Calculated properties

* Nb$_{5}$TaAs$_{3}$P$_{3}$ (Imm2): vdW-DF2 density of states within about 0.4 eV of the Fermi level 0.290 states/eV per atom
* InSr$_{2}$SbO$_{6}$ (C2/m), neutral O vacancy (4-fold site), 30-atom simulation cell, with respect to the elemental phases: optPBE-vdW (remark: doubtful: it includes the strain energy of another functional's geometry) defect formation energy 3.8 eV
* Pt$_{5}$Fe (P$\bar{6}$2m), (10$\bar{1}$0) face, t$_{film}$ = 4.1 Å: DFT (r2SCAN) (remark: doubtful) spin polarisation near the Fermi level -24.52 %
* Ga$_{5}$InPAs$_{5}$ (Cm): GFN1-xTB (tight binding) shear modulus (Hill average) 28.37 GPa, Young's modulus (Hill average) 73.73 GPa, highest zone-centre vibration of the computed cell 324.7 cm⁻¹, Poisson's ratio (Hill average) 0.299, Vickers hardness (empirical estimate) 4.284 GPa, longitudinal speed of sound in a polycrystal 4.439 km/s